First-principles data

With DD-r2SCAN, we obtain for Au_Si in β-Si3N4 (lowest-energy configuration for each charge state) (remark: the spin is unsure; not checked against measurements) an Ω_rel for q = -1 with E_F at the valence-band maximum of 10.6 Å^3, a relaxation volume in charge state -1 with the Fermi level at the conduction band minimum of 8.3 Å^3, a ∂E^f/∂ε_biax, (001) plane, tensile ε > 0, q = -1, E_F = VBM of -259 meV/%, a minimum ∂E_form/∂ε over orientations, uniaxial tension along [100] with lateral relaxation, charge state -1, Fermi level at E_v of -177 meV/% and a max ∂E_form/∂ε for [100] uniaxial stress, tension positive, maximum taken over orientations, charge state q = -1, ε_F = VBM of 9 meV/%.

With r²SCAN, we obtain for As on N's site next to F on N's site in wurtzite GaN (P63mc) (in its lowest form at each charge) (remark: not checked against measurements) a relaxation volume of the defect with charge 0 of 22.4 Å^3, a biaxial strain coefficient of the formation energy, (001) plane, tensile strain positive, charge state q = 0 of -345 meV/%, a strain derivative of the defect formation energy for uniaxial stress along [100] (tensile strain positive), charge state 0, minimum over defect orientations of -188 meV/% and a highest slope of formation energy vs. tensile strain among defect orientations, uniaxial stress along [100], charge 0 of -10 meV/%.

With GGA-PBEsol, we obtain for Al_Ni–v_Ni in MnP-type NiSi (ground-state configuration along the migration path) (remark: a rival form or path lies close; not checked against measurements) a relaxation volume ΔV_rel of 1.7 Å^3.

Calculations on Ca on Si's site in 4H-SiC (P63mc) (in its lowest form at each charge) with r²SCAN (remark: the spin is unsure; not checked against measurements) yield a relaxation volume of the defect with charge 0 of 13.4 Å^3, a biaxial strain coefficient of the formation energy, (001) plane, tensile strain positive, charge state q = 0 of -384 meV/% and a strain coefficient of the formation energy for uniaxial stress along [100], tension positive, charge state q = 0 of -154 meV/%.

With r²SCAN, we obtain for N_O in α-quartz GeO2 (P3121) (lowest-energy configuration for each charge state) (remark: not checked against measurements) a relaxation volume of the defect with charge 0 of 1.7 Å^3.

Calculations on Mg_Al–H_i in alpha-Al2O3 (R-3c) (lowest-energy configuration for each charge state) with DD-r2SCAN (remark: the pair may not be bound; not checked against measurements) yield an Ω_rel for q = -2 with E_F at the valence-band maximum of 10.3 Å^3, a relaxation volume in charge state -2 with the Fermi level at the conduction band minimum of -5.8 Å^3, a ∂E^f/∂ε_biax, (001) plane, tensile ε > 0, q = -2, E_F = VBM of -601 meV/%, a minimum ∂E_form/∂ε over orientations, uniaxial tension along [100] with lateral relaxation, charge state -2, Fermi level at E_v of -238 meV/% and a max ∂E_form/∂ε for [100] uniaxial stress, tension positive, maximum taken over orientations, charge state q = -2, ε_F = VBM of -196 meV/%.

Calculations on Ir on W's site in W (Im-3m) with RPBE (remark: the same calculation in PBEsol missed its lab check) yield a relaxation volume ΔV_rel of -1.2 Å^3, a dE_f/dε for biaxial strain in the (110) plane, tension positive of 26 meV/% and a strain derivative of the defect formation energy under uniaxial tension along [100] of 10 meV/%.

Calculations on a vacancy of O next to a vacancy of Zr in HfZrO4 (Pc) (an ordered alloy, in its lowest form at each charge) with HSE (remark: not checked against measurements) yield an Ω_rel for q = -3 with E_F at the valence-band maximum of 6.7 Å^3 and a relaxation volume in charge state -3 with the Fermi level at the conduction band minimum of 1.5 Å^3.